## HfCoNiSi2 [I-4m2]
HSE06 results
N(E) within ~0.2 eV of EF: 0.230 states/eV per atom
spin polarisation in the vicinity of the Fermi level: 14.44 %
VRH shear modulus G: 101.0 GPa
E_VRH: 254.7 GPa
single-crystal elastic constant C11: 287.8 GPa
single-crystal elastic constant C12: 108.2 GPa

## ordered BeSnP1.5Sb0.5 [C2]
HISS+SOC results
theoretical bandgap energy: 1.23 eV

## Mg5P4Sr [P-3m1]
SG4 results
formation energy from the elements: -0.76 eV per atom

## Ir2Ni [P-3m1], +2% uniaxial strain along [11-20], other dimensions held
HISS results
N(E) within ~0.2 eV of EF: 0.435 states/eV per atom
spin polarisation in the vicinity of the Fermi level: 15.21 %
maximum site-projected spin moment: 1.390 μB
strain energy Es: 10.05 meV atom⁻¹
uniaxial normal stress (compression negative): 11.45 GPa